First-principles data

compound; case; method; remark; result
a free-standing (101) film of 8 cation layers cut from polar orthorhombic (Pca21) Hf0.5Zr0.5O2; polar axis c, Hf and Zr in alternate planes, with 1 × (Cl⁻ added on the positive face and H⁺ added on the negative face) per 37 Å² cell; r2SCAN+rVV10; "not checked against measurements; the bare film is only metastable"; energy change from the bare film (per pair of charges put on the faces, taking up HCl, negative if favorable) -3.844 eV
unsupported 6-cation-layer ZrO₂ (100) slab cleaved from the antipolar Pbca phase; indexed with a = 10.1 Å, b = 5.3 Å, c = 5.1 Å, 1 × (O → 2 F) per 27 Å² surface cell on each side; r2SCAN on r2SCAN+rVV10 geometries; "not checked against measurements; the bare film is only metastable"; energy change from the bare film (per O replaced by 2 F, taking up HF and giving off H2O, negative if favorable) -2.597 eV
freestanding (101)-oriented HfO₂ thin film 8 cation layers thick, cut from the ferroelectric orthorhombic Pca2_1 phase; polar axis: c, adsorbed NH₃: 3 per face, cell area: 36 Å²; r2SCAN+rVV10; "not checked against measurements; includes the effect of the field from its faces' net charge; the bare film is only metastable; it may have no barrier to the lower form; only metastable"; energy change from the bare film (per NH3 taken up, negative if favorable) -1.217 eV
a free-standing (001) film of 6 cation layers cut from θ (C2/m) Al2O3; indexed on a 11.8 × 2.9 × 5.6 Å cell, 2×1 cell, with 1 × (O added as a peroxide) on each face per 34 Å² cell; r2SCAN on r2SCAN+rVV10 geometries; not checked against measurements; energy change from the bare film (per O added as a peroxide, taking up O2, negative if favorable) -0.506 eV
a free-standing (0001) film of 6 cation layers cut from wurtzite (P63mc) AlN; 2×2 cell, with 2 × (F⁻ added on the positive face and H⁺ added on the negative face) per 33 Å² cell; r2SCAN+rVV10; "not checked against measurements; includes the effect of the field from its faces' net charge; the bare film is only metastable"; energy change from the bare film (per pair of charges put on the faces, taking up HF, negative if favorable) -6.363 eV